Computed values

bare a-HfO2 slab, etch step ClF3(g) → ClF (near the surface, with no covalent bond to it) + F (on 1 Hf) + F (on 1 O) (ClF3 breaking its Cl-F bond), in-plane supercell area: 1.19 nm2
functional: RPBE//r²SCAN+rVV10
remark: not checked against measurements; one patch of a glass that a learned potential made
product energy with respect to the separated reactants: -1.64 eV

HfO2-covered, indium-terminated InP(001), mean line of the regular Hf atoms inside the amorphous HfO2 in a stack
functional: HSE06 ΔSCF
remark: one small model of the interface
Hf 4f XPS chemical shift relative to the free HfF4 molecule (solid referred to the valence band edge of InP, molecule to the vacuum level): -9.93 eV